formula  symmetry  system  functional  result
orthorhombic NbCo5  Cmmm, #65  (100)-oriented surface, 3.6 Å film  r2SCAN meta-GGA  average DOS within approximately ±0.2 eV of the Fermi level 0.830 states/eV per atom; spin polarisation near the Fermi level -28.46 %; maximum local spin moment 1.919 Bohr magnetons
orthorhombic NbFeP  Pnma, #62  (010)-oriented surface, 7.1 Å film  r2SCAN meta-GGA  average DOS within approximately ±0.2 eV of the Fermi level 0.802 states/eV per atom; spin polarisation near the Fermi level -29.16 %; maximum local spin moment 2.271 Bohr magnetons
tetragonal VIr2  I41/amd, #141  (001)-oriented surface, 5.8 Å film  DFT-LDA  average DOS within approximately ±0.2 eV of the Fermi level 1.457 states/eV per atom; maximum local spin moment 0.000 Bohr magnetons
tetragonal Nb4Mo3Cr  P4/mmm, #123  -  r2SCAN meta-GGA  average DOS within approximately ±0.2 eV of the Fermi level 0.667 states/eV per atom
Nb6CN2  -  thin (10-10)-oriented layer, about 9 Å thick (on the ordered crystal's own axes), with Ta for the outermost Nb  optPBE-vdW  average DOS within approximately ±0.2 eV of the Fermi level 0.696 states/eV per atom
orthorhombic Ti3C2N  Immm, #71  (010)-oriented surface, 8.5 Å film  r2SCAN-L  average DOS within approximately ±0.2 eV of the Fermi level 0.222 states/eV per atom
rutile MoO2  P42/mnm  (101) surface, 10.4 Å film  HSE06 hybrid DFT  average DOS within approximately ±0.2 eV of the Fermi level 0.070 states/eV per atom; spin polarisation near the Fermi level 100 %
HfTaVC2  R3m  -  r2SCAN meta-GGA  average DOS within approximately ±0.2 eV of the Fermi level 0.457 states/eV per atom